Simulation summary

Q: What does r2SCAN+rVV10 give for the (101̄7) surface of rhombohedral RbCeTe₂ (R3̄m, no. 166)?
A: The surface energy per unit area is 0.43 J m-2.

Q: What does r2SCAN+rVV10 give for orthorhombic RbNa₂P (Pmmn, no. 59)?
A: The donor level depth E_C − E_D (hydrogenic model) is 19.3 meV, the donor Bohr radius is 34.5 Å and the total (electronic + ionic) dielectric constant ε_0 for screening of a point charge is 10.8.

Q: What does r2SCAN+rVV10 give for the (131) surface of orthorhombic Sc₄BiS₂ (Cmcm, no. 63)?
A: The WF is 3.47 eV.

Task: estimate the DFT-r2SCAN result for orthorhombic ZnBe₃₁O₃₂ (Fmm2, no. 42).
Answer: incompressibility 209 GPa

Task: estimate the DFT-HSE06 result for rhombohedral BaSb₂B₂O₇ (R32, no. 155).
Answer: theoretical lowest direct bandgap 4.14 eV and theoretical band gap with SOC 3.57 eV

Task: estimate the G0W0@r2SCAN (with r2SCAN's spin-orbit coupling added) result for rhombohedral ScInO₃ (R3̄, no. 148).
Answer: theoretical G0W0+SOC direct band gap 5.55 eV and theoretical G₀W₀+SOC gap difference E_g(direct) − E_g(fundamental) 0.20 eV

Q: What does DFT-r2SCAN give for orthorhombic CuPtO₂ (Pmna, no. 53)?
A: The E_form is -0.67 eV atom⁻¹.

Q: What does r2SCAN+U give for monoclinic Y₂MnFeO₆ (P2₁/c, no. 14)?
A: The incompressibility is 179 GPa.

Task: estimate the the study of a defect (r2SCAN+rVV10, against HSE06's band edges) result for interstitial Li in Ag2SnTe2Se (Cmc21).
Answer: defect formation energy for a midgap Fermi level, minimized over the allowed atomic chemical potentials 0.59 eV and midgap interstitial formation energy E_form relative to the elemental phase -1.44 eV

Task: estimate the DFT-r2SCAN result for the (0001) surface of trigonal CaBe₂P₂ (P3̄m1, no. 164).
Answer: surface energy per unit area 0.68 J m-2

Task: estimate the DFT-r2SCAN result for tetragonal Cs₃Ca₂I₂Cl₅ (I4/mmm, no. 139).
Answer: incompressibility 19 GPa

Q: What does r2SCAN+U give for Li4Ti5V3O16 (Cm)?
A: The volumetric mass density is 3.95 g/cc and the decomposition energy (negative if stable) is 16 meV/atom.